Simulation summary

Crystal & Space group & Functional & ΔHf [eV atom⁻¹] \\
\hline
Re₄Ge₂Si₅ & P4̄c2 & r²SCAN & -0.27 \\
Na₂BeSe₂ & P4̄m2 & r²SCAN & -1.03 \\
CaMnNH & P2₁/m & r²SCAN & -0.71 \\
CaLa₃Rh₄O₁₄ & Pmma & r²SCAN & -2.11 \\